First-principles data

1. interstitial O near the interface of amorphous HfO2 on monolayer WS2, 0.3 Å into the monolayer WS2 from interface 1, bonded to 3 Hf at charge +1, bonded to 3 Hf at charge -2: HISS (remark: one site in one model; one charge is only metastable; the glass itself may hold the carrier; includes a wider rearrangement of the stack; the defect moves or rebonds away from this site; not converged with the cell's size; its depth differs with its charge; the same calculation in HSE06 missed its lab check) ε(+1/0) − E_VBM (monolayer WS₂) -0.91 eV